Calculated properties

[r²SCAN+rVV10] MFM capacitor at 0 V (ferroelectric: tetragonal P4mm PbZr0.5Ti0.5O3 (001), both electrodes: Cr (001)), 17 cation planes thick, ending in (Zr,Ti)O2, ordered alloy, bcc Cr strained to fit the film, abrupt single-domain model (remark: this method missed its lab check; carriers spilled into the film in r2SCAN+rVV10, so barriers and fields reflect a pinned band edge, not the interface; includes any change in the interface's bonding): change in the electron barrier on polarization switching (pointing away from the electrode minus toward it) = 0.72 eV, effective screening length = 0.040 Å